As measured, ZnS (F-43m) has an electronic permittivity of 5.1 (cubic, 298 K). When zinc-blende ZnS in F-43m is calculated with GGA-PBEsol, the mean electronic dielectric constant ε_∞ is 6.086. When VMoN2 in P-3m1 (+2.4% biaxial strain in the (0001) plane) is calculated with GGA-PBEsol, the ε_⊥ (normal to the (0001) plane) is -1.095 %. When a sheet of VReS4 (+4.5% uniaxial strain along a shortest lattice vector) is calculated with HSE, the ionisation energy is 6.05 eV. We ran r2SCAN+D3(BJ) on In3GaSe3S in #156 and found that its hole effective mass m_h* harmonically averaged over directions is 0.237 m_0. When Li4SiGeO6 in #8 (under uniaxial strain of -2.4% in the [001] direction) is calculated with vdW-DF2, the hole effective mass m_h* harmonically averaged over directions is 2.496 m_0, the elastic strain energy is 1.763 meV/atom and the stress along the uniaxial loading direction (positive for tension) is -2.468 GPa. When Li2TaO2 in #12 is calculated with GGA-PBEsol, the formation energy per atom is -1.71 eV atom⁻¹. We ran GGA-PBE on FeCo2Ni in Cmmm and found that its formation energy per atom is 0.01 eV atom⁻¹. We ran GGA-PBE on KAuSeO6 in #149 and found that its static k value is 8.5. When FePdNi in #44 (under uniaxial strain of -2% in the [010] direction) is calculated with MACE-MPA-0 (machine-learned potential), the elastic strain energy is 1.235 meV/atom and the stress along the uniaxial loading direction (positive for tension) is -1.336 GPa. When InGaAl2S6 in #146 is calculated with GGA-PBE, the hole effective mass m_h* harmonically averaged over directions is 0.649 m_0. When Zr4Ge3Sn in #156 is calculated with optB88-vdW, the average DOS within approximately ±0.2 eV of the Fermi level is 0.684 states/eV per atom. We ran GW (G0W0 from PBE) on GaAlSb2 in #160 and found that its calculated VBM–CBM gap is 0.63 eV.